Within r2SCAN, an O atom (neighbours Ga at 1.87 Å (which has 5 O), In at 2.09 Å (5 O), In at 2.12 Å (5 O); 2.28 Å from the defect) at an O vacancy (charge +2; the missing O was bonded to 2 In and 2 Ga; nearest metals Ga at 2.0 Å, Ga at 2.1 Å, In at 2.4 Å, In at 2.5 Å and Ga at 3.2 Å) in amorphous In-Ga mixed oxide with a molar In-to-Ga ratio of 1:1 (remark: such values missed their lab check; a learned potential made the glass; the sign means little, as η is near 1) is found to have a ¹⁷O quadrupolar coupling constant C_Q of 3.84 MHz and an electric-field-gradient (EFG) asymmetry η of 0.90. Within r²SCAN with semicore states, an O atom (bonded to 2 In and 2 Ga at 2.10 to 2.32 Å) in amorphous In-Ga-Zn oxide (In:Ga:Zn = 3:2:1) (defect-free, quenched sample 5) (remark: such values missed their lab check; a learned potential made the glass) is found to have a ¹⁷O quadrupolar coupling constant C_Q of 2.38 MHz. An O atom (bonded to 1 In and 3 Zn at 1.91 to 2.22 Å) in amorphous In-Zn mixed oxide with a molar In-to-Zn ratio of 1:2 (defect-free, melt-quenched sample 4) was studied in LAK on r²SCAN geometries (remark: such values missed their lab check; a learned potential made the glass), where its ¹⁷O quadrupolar coupling constant C_Q equals -1.17 MHz. Within LAK on r²SCAN geometries, an O atom (bonded to 2 In, 1 Ga and 1 Zn; 2.60 Å from the defect) at an O vacancy with one H 5.5 Å away (charge +1; as H on metal; the missing O was bonded to 1 In and 2 Ga; the metals nearest to the vacant site are Ga at 1.8 Å, Ga at 2.1 Å, In at 2.3 Å, Ga at 2.8 Å and Ga at 3.3 Å) in amorphous In-Ga-Zn-O (In:Ga:Zn = 2:3:1) (remark: such values missed their lab check; a learned potential made the glass) is found to have a ¹⁷O quadrupolar coupling constant C_Q of 2.57 MHz. An O atom (bonded to 2 In, 1 Ga and 1 Zn; 2.96 Å from the defect) at an O vacancy (charge 0; the missing O was bonded to 2 Ga and 1 Zn; nearest metals Ga at 1.3 Å, Zn at 1.9 Å, Ga at 2.7 Å, Zn at 2.8 Å and In at 3.4 Å) in amorphous In-Ga-Zn oxide (In:Ga:Zn = 2:1:2) was studied in LAK on r²SCAN geometries (remark: such values missed their lab check; a learned potential made the glass; includes a lasting rearrangement of the glass), where its ¹⁷O quadrupolar coupling constant C_Q equals 2.15 MHz. An O atom (bonded to 3 Ga at 1.88 to 1.90 Å) in amorphous Ga-Zn mixed oxide with a molar Ga-to-Zn ratio of 5:1 (defect-free, melt-quenched sample 8) was studied in LAK on r²SCAN geometries (remark: such values missed their lab check; a learned potential made the glass), where its ¹⁷O quadrupolar coupling constant C_Q equals 6.25 MHz. Within LAK on r²SCAN geometries, an O atom (bonded to 1 In and 3 Zn; 3.41 Å from the defect) at interstitial H (charge +1; as a hydroxyl; nearest metals Zn at 2.4 Å, Zn at 2.6 Å, Zn at 2.6 Å, Zn at 2.8 Å and Zn at 2.9 Å) in amorphous In-Zn mixed oxide with a molar In-to-Zn ratio of 1:5 (remark: such values missed their lab check; a learned potential made the glass; includes a lasting rearrangement of the glass) is found to have a ¹⁷O quadrupolar coupling constant C_Q of 1.72 MHz. Within HSE06 on r²SCAN geometries, an O atom (bonded to 2 In and 1 Ga; 3.16 Å from the defect) at an O vacancy (charge 0; the missing O was bonded to 1 In and 2 Ga; nearest metals Ga at 1.7 Å, Ga at 2.0 Å, In at 2.4 Å, In at 2.9 Å and Ga at 3.7 Å) in amorphous In-Ga mixed oxide with a molar In-to-Ga ratio of 2:1 (remark: such values missed their lab check; a learned potential made the glass; it may ionize in a larger cell) is found to have a ¹⁷O quadrupolar coupling constant C_Q of 4.13 MHz. An O atom (bonded to 1 In, 1 Ga and 1 Zn; 3.09 Å from the defect) at an O vacancy with one H 2.4 Å away (charge -1; as H on metal; the missing O was bonded to 1 Ga and 2 Zn; the metals nearest to the vacant site are Zn at 1.5 Å, Ga at 1.6 Å, Zn at 1.6 Å, Zn at 3.5 Å and Ga at 3.6 Å) in InGaZnO<sub>4</sub> (amorphous, low density, 5.24 g/cm³) was studied in HSE06 on r²SCAN geometries (remark: such values missed their lab check; a learned potential made the glass; metals trap two of the electrons, and in HSE06 such forms are almost never as stable as charge +1), where its ¹⁷O quadrupolar coupling constant C_Q equals 5.21 MHz. An O atom (neighbours Ga at 1.85 Å (which has 4 O), Zn at 1.93 Å (4 O), Zn at 2.09 Å (3 O), Zn at 2.13 Å (3 O); 3.22 Å from the defect) at an O vacancy (charge 0; the missing O was bonded to 1 Ga and 3 Zn; nearest metals Zn at 1.5 Å, Zn at 1.6 Å, Zn at 1.9 Å, Ga at 1.9 Å and Zn at 3.7 Å) in amorphous Ga-Zn mixed oxide with a molar Ga-to-Zn ratio of 1:1 was studied in HSE06 on r²SCAN geometries (remark: such values missed their lab check; a learned potential made the glass), where its ¹⁷O quadrupolar coupling constant C_Q equals 2.05 MHz and its electric-field-gradient (EFG) asymmetry η equals 0.80. An O atom (bonded to 3 In; 2.70 Å from the defect) (the higher in coupling of 2 such) at an O vacancy with one H 2.1 Å away (charge -1; as H on metal; the missing O was bonded to 3 In and 1 Zn; the metals nearest to the vacant site are In at 1.6 Å, In at 1.8 Å, Zn at 2.4 Å, In at 2.8 Å and In at 3.5 Å) in amorphous In-Ga-Zn-O (In:Ga:Zn = 10:1:1) was studied in r2SCAN (remark: such values missed their lab check; a learned potential made the glass; it may ionize in a larger cell; metals trap two of the electrons, and in HSE06 such forms are almost never as stable as charge +1), where its ¹⁷O quadrupolar coupling constant C_Q equals 5.83 MHz and its electric-field-gradient (EFG) asymmetry η equals 0.36. Within r2SCAN, an O atom (bonded to 2 Ga and 1 Zn; to 2 Ga and 2 Zn without the defect; 3.59 Å from the defect) at an O vacancy with one H 2.5 Å away (charge -1; as H on metal; the missing O was bonded to 2 Ga and 2 Zn; the metals nearest to the vacant site are Zn at 1.6 Å, Ga at 2.1 Å, Ga at 2.2 Å, Zn at 2.4 Å and Ga at 3.6 Å) in amorphous Ga-Zn mixed oxide with a molar Ga-to-Zn ratio of 2:1 (remark: such values missed their lab check; a learned potential made the glass; metals trap two of the electrons) is found to have a ¹⁷O quadrupolar coupling constant C_Q of -2.54 MHz and an electric-field-gradient (EFG) asymmetry η of 0.50. An O atom (bonded to 1 In and 2 Ga; 2.40 Å from the defect) at an O vacancy (charge 0; the missing O was bonded to 3 Ga; nearest metals Ga at 1.5 Å, Ga at 1.5 Å, Ga at 3.4 Å, Ga at 3.7 Å and Ga at 3.7 Å) in amorphous In-Ga mixed oxide with a molar In-to-Ga ratio of 1:5 was studied in LAK on r²SCAN geometries (remark: such values missed their lab check; a learned potential made the glass; includes a lasting rearrangement of the glass), where its ¹⁷O quadrupolar coupling constant C_Q equals 3.82 MHz. Within HSE06 on r²SCAN geometries, an O atom (bonded to 2 In and 2 Zn; 3.98 Å from the defect) at interstitial H (charge -1; as a hydroxyl; nearest metals In at 2.4 Å, In at 2.5 Å, Zn at 2.6 Å, In at 2.7 Å and In at 2.8 Å) in amorphous In-Zn mixed oxide with a molar In-to-Zn ratio of 2:1 (remark: such values missed their lab check; a learned potential made the glass; it may ionize in a larger cell; metals trap two of the electrons, and in HSE06 such forms are almost never as stable as charge +1; includes a lasting rearrangement of the glass) is found to have a ¹⁷O quadrupolar coupling constant C_Q of 2.52 MHz. Within LAK on r²SCAN geometries, an O atom (bonded to 1 In, 1 Ga and 1 Zn at 1.84 to 2.10 Å) in amorphous In-Ga-Zn-O (In:Ga:Zn = 1:3:6) (defect-free, melt-quenched sample 7) (remark: such values missed their lab check; a learned potential made the glass) is found to have a ¹⁷O quadrupolar coupling constant C_Q of 4.40 MHz. An O atom (bonded to 1 In and 3 Zn; 3.38 Å from the defect) at an O vacancy with one H 4.2 Å away (charge -1; as H on metal; the missing O was bonded to 1 In and 2 Ga; the metals nearest to the vacant site are Zn at 1.7 Å, In at 1.8 Å, In at 2.3 Å, In at 2.4 Å and Ga at 3.5 Å) in amorphous In-Ga-Zn-O (In:Ga:Zn = 4:1:1) was studied in r2SCAN (remark: such values missed their lab check; a learned potential made the glass; metals trap two of the electrons, and in HSE06 such forms are almost never as stable as charge +1), where its ¹⁷O quadrupolar coupling constant C_Q equals 1.21 MHz and its electric-field-gradient (EFG) asymmetry η equals 0.86. An O atom (bonded to 4 In; 3.57 Å from the defect) at an O vacancy holding one H (charge +1; as H on metal; the missing O was bonded to 4 In; nearest metals In at 2.2 Å, In at 2.3 Å, In at 2.3 Å, In at 2.4 Å and In at 3.6 Å) in amorphous In-Ga mixed oxide with a molar In-to-Ga ratio of 3:1 was studied in r2SCAN (remark: such values missed their lab check; a learned potential made the glass), where its ¹⁷O quadrupolar coupling constant C_Q equals 2.28 MHz and its electric-field-gradient (EFG) asymmetry η equals 0.89. An O atom (neighbours Ga at 1.94 Å (which has 4 O), In at 2.10 Å (5 O), In at 2.16 Å (6 O); 1.68 Å from the defect) at an O vacancy (charge +2; the missing O was bonded to 4 In; nearest metals In at 2.3 Å, In at 2.4 Å, In at 2.4 Å, Zn at 2.8 Å and In at 3.3 Å) in amorphous In-Ga-Zn-O (In:Ga:Zn = 1:1:2) was studied in HSE06 on r²SCAN geometries (remark: such values missed their lab check; a learned potential made the glass; includes a lasting rearrangement of the glass; the sign means little, as η is near 1), where its ¹⁷O quadrupolar coupling constant C_Q equals 2.93 MHz and its electric-field-gradient (EFG) asymmetry η equals 0.81. Within r2SCAN, an O atom (of a hydroxyl; neighbours Ga at 1.91 Å (which has 4 O), Zn at 2.02 Å (4 O); H at 0.984 Å; 0.98 Å from the defect) at interstitial H (charge +1; as a hydroxyl; nearest metals Ga at 2.5 Å, Zn at 2.5 Å, Zn at 2.8 Å, Ga at 3.0 Å and Zn at 3.3 Å) in amorphous Ga-Zn oxide (Ga:Zn = 1:2) (remark: such values missed their lab check; a learned potential made the glass; includes a lasting rearrangement of the glass) is found to have a ¹⁷O quadrupolar coupling constant C_Q of 7.26 MHz and an electric-field-gradient (EFG) asymmetry η of 0.50. Within HSE06 on r²SCAN geometries, an O atom (neighbours In at 2.12 Å (which has 5 O), In at 2.13 Å (5 O), Zn at 2.21 Å (5 O), In at 2.36 Å (6 O); 2.03 Å from the defect) at an O vacancy holding one H (charge +1; as H on metal; the missing O was bonded to 4 In; nearest metals In at 2.0 Å, In at 2.3 Å, In at 2.5 Å, In at 2.9 Å and Zn at 3.4 Å) in amorphous In-Zn mixed oxide with a molar In-to-Zn ratio of 5:1 (remark: such values missed their lab check; a learned potential made the glass) is found to have a ¹⁷O quadrupolar coupling constant C_Q of 3.53 MHz and an electric-field-gradient (EFG) asymmetry η of 0.80. Within HSE06 on r²SCAN geometries, an O atom (bonded to 3 In and 1 Ga; 2.87 Å from the defect) at an O vacancy (charge +2; the missing O was bonded to 3 In; nearest metals In at 2.2 Å, In at 2.5 Å, In at 3.1 Å, Ga at 3.5 Å and In at 3.5 Å) in amorphous In-Ga-Zn oxide (In:Ga:Zn = 3:1:1) (remark: such values missed their lab check; a learned potential made the glass) is found to have a ¹⁷O quadrupolar coupling constant C_Q of -3.29 MHz. An O atom (bonded to 4 Zn; 3.47 Å from the defect) at an O vacancy with one H 2.3 Å away (charge -1; as H on metal; the missing O was bonded to 2 Ga and 1 Zn; the metals nearest to the vacant site are Ga at 1.6 Å, Ga at 1.8 Å, Zn at 2.5 Å, Zn at 2.9 Å and Zn at 3.3 Å) in amorphous Ga-Zn oxide (Ga:Zn = 1:5) was studied in r2SCAN (remark: such values missed their lab check; a learned potential made the glass; metals trap two of the electrons, and in HSE06 such forms are almost never as stable as charge +1), where its ¹⁷O quadrupolar coupling constant C_Q equals -1.58 MHz and its electric-field-gradient (EFG) asymmetry η equals 0.68. Within HSE06 on r²SCAN geometries, an O atom (bonded to 2 In and 1 Zn; 1.64 Å from the defect) at an O vacancy holding two H (charge +2; as one H on metal and a hydroxyl; the missing O was bonded to 3 In; nearest metals In at 1.9 Å, In at 2.3 Å, In at 2.7 Å, Zn at 3.3 Å and Zn at 3.4 Å) in amorphous In-Zn mixed oxide with a molar In-to-Zn ratio of 1:1 (remark: such values missed their lab check; a learned potential made the glass; includes a lasting rearrangement of the glass) is found to have a ¹⁷O quadrupolar coupling constant C_Q of 2.61 MHz. An O atom (bonded to 1 In and 3 Zn at 1.90 to 2.19 Å) in amorphous In-Ga-Zn-O (In:Ga:Zn = 2:1:3) (defect-free, melt-quenched sample 7) was studied in LAK on r²SCAN geometries (remark: such values missed their lab check; a learned potential made the glass), where its ¹⁷O quadrupolar coupling constant C_Q equals -2.40 MHz.